First-principles data

| Crystal | Symmetry | Theory | Remark | Logarithmic volume derivative of the magnetic moment | B [GPa] |
|---|---|---|---|---|---|
| MnAlIrO6 | P-31c | r2SCAN+U | - | 2.20 | 167 |
| EuBi2O4I | P4/mmm | r2SCAN | - | 0.06 | 63.3 |
| Co7 Ni1 | Fm-3m | r2SCAN | - | 0.38 | 215 |
| Zr3Co2Ru | P4/mmm | r2SCAN | - | 1.64 | 151 |
| Mn1 Ru4 Zr5 | P4/mmm | r2SCAN | - | 2.90 | 128 |
| Ba3As | R-3m | r2SCAN+rVV10 | - | -0.03 | 11.8 |
| Co1 Se6 Ti3 | R-3 | r2SCAN | - | 1.28 | 59.5 |
| Al8 Ho1 Mn4 | I4/mmm | r2SCAN | 4f moments left out | 1.46 | 96.7 |